Calculated properties

Task: estimate the hybrid DFT (HSE06) result for Cu substituting for Ni in TiRuNiAl [F-43m] (1 in 8).
Answer: ΔE_sub 0.8 eV

Q: What does hybrid DFT (HSE06) give for substitutional tungsten on the niobium site (WNb) in Au₂Nb [P6/mmm, hexagonal] (1 in 9) (remark: doubtful)?
A: The ΔE_sub is 2.2 eV.

Q: What does MACE-MPA-0 (machine-learned potential) give for substitutional arsenic on the sulfur site (AsS) (site 1 of 4) in CrCsP₂S₇ [C2, monoclinic] (1 in 28)?
A: The ΔE_sub is 0.8 eV.

Q: What does DFT (r2SCAN) give for substitutional copper on the iridium site (CuIr) (14-fold site) in Al₄NiIr₂Ru [P4mm, tetragonal] (1 in 8)?
A: The ΔE_sub is 1.8 eV.

Q: What does DFT (LDA) give for substitutional aluminum on the indium site (AlIn) (site 1 of 3) in Ga₃In₃As₂Sb₄ [P3m1, trigonal] (1 in 9) (remark: doubtful: it includes the strain energy of another functional's geometry)?
A: The ΔE_sub is -0.3 eV.

Q: What does DFT-PBEsol give for substitutional cobalt on the palladium site (CoPd) (next to 6 Au, 2 Cr and 4 Pd) in Au₂Pd₃Cr [P2/m, monoclinic] (1 in 12)?
A: The ΔE_sub is 0.9 eV.

Task: estimate the hybrid DFT (HSE06) result for substitutional antimony on the zinc site (SbZn) (next to 1 Se and 3 Te) in Zn₂SeTe [P3m1, trigonal] (1 in 18) (remark: doubtful: it includes the strain energy of another functional's geometry).
Answer: ΔE_sub 3.7 eV

Q: What does DFT (r2SCAN) give for substitutional iron on the hafnium site (FeHf) in NiPt₂Hf [P4/mmm, tetragonal] (1 in 8)?
A: The ΔE_sub is 2.7 eV.

Task: estimate the r2SCAN+rVV10 result for In substituting for Zr in ZrO2 [Pca21] (1 in 8) (remark: doubtful: it includes the strain energy of another functional's geometry).
Answer: ΔE_sub 8.1 eV

Task: estimate the BEEF-vdW result for substitutional lead on the gallium site (PbGa) in Ga₄InSb₅ [I-4, tetragonal] (1 in 12) (remark: doubtful: it includes the strain energy of another functional's geometry).
Answer: ΔE_sub 1.0 eV

Q: What does r2SCAN+rVV10 give for substitutional lead on the tin site (PbSn) in L12 SnPt₃ (1 in 8)?
A: The ΔE_sub is 1.1 eV.

Q: What does DFT-PBEsol give for substitutional silver on the copper site (AgCu) in CuPd₂Sc [P4/mmm, tetragonal] (1 in 8)?
A: The ΔE_sub is 0.1 eV.

Task: estimate the DFT-PBEsol result for substitutional indium on the zinc site (InZn) in ZnNi₄U [F-43m, cubic] (1 in 4).
Answer: ΔE_sub 0.3 eV

Q: What does DFT (r2SCAN) give for Ir substituting for Sn in Ca2SnO4 [Pbam] (1 in 4)?
A: The ΔE_sub is 3.5 eV.

Q: What does DFT (r2SCAN) give for substitutional lead on the indium site (PbIn) (12-fold site) in In₅AuLa [P4/mmm, tetragonal] (1 in 20) (remark: doubtful)?
A: The ΔE_sub is 0.1 eV.

Q: What does r2SCAN+SOC give for substitutional rhodium on the vanadium site (Rh_V) in A15 AuV₃ (1 in 24)?
A: The ΔE_sub is -0.5 eV.